Density: theory against experiment

Cr7Se8 (C2/m). Calculations give 5.61 g/cm³ with r²SCAN, 5.86 g/cm³ with PBE and 6.29 g/cm³ with PBEsol. In the lab it is 5.91 g/cm³ (monoclinic, X-ray density, X-ray diffraction).

wittichenite BiCu3S3. Calculations give 6.33 g/cm³ with r2SCAN+rVV10, 5.952 g/cm³ with PBE and 6.12 g/cm³ with r²SCAN. Measurements give 6.19 g/cm³ (wittichenite, synthetic).

CsSmGeS4 (P212121). Calculations give 4.15 g/cm³ with r2SCAN+rVV10 and 4.01 g/cm³ with r²SCAN. Experiment gives 4.12 g/cm³ (orthorhombic, calculated from X-ray cell).

cubic RuTe2. Calculations give 8.76 g/cm³ with PBE, 9.128 g/cm³ with PBEsol, 8.96 g/cm³ with r2SCAN+rVV10, 8.88 g/cm³ with optB86b-vdW and 8.85 g/cm³ with r²SCAN. In the lab it is 9.066 g/cm³ (pyrite).

In2VO5 (Pnma). Calculations give 6.44 g/cm³ with HSE06 and 6.4 g/cm³ with r²SCAN. Measurements give 6.52 g/cm³ (single crystal, measured density).

alpha-Zr (P63/mmc). Calculations give 6.473 g/cm³ with PBE, 6.47 g/cm³ with r2SCAN+D4, 6.45 g/cm³ with r²SCAN, 6.51 g/cm³ with r2SCAN+rVV10, 6.741 g/cm³ with PBEsol and 6.994 g/cm³ with LDA. Experiment gives 6.57 g/cm³ (hcp, 293 K), 6.45 g/cm³ (hcp) and 6.51 g/cm³ (hcp, 293 K).

Hf3Ni2Si3 (Cmcm). Calculations give 10.3 g/cm³ with PBEsol, 10.51 g/cm³ with LDA, 9.97 g/cm³ with PBE and 10.16 g/cm³ with r²SCAN. Measurements give 9.97 g/cm³ (orthorhombic, X-ray density, X-ray diffraction).

RbIBr2 (Pnma). Calculations give 4.28 g/cm³ with r2SCAN+rVV10. Measurements give 3.84 g/cm³ (orthorhombic).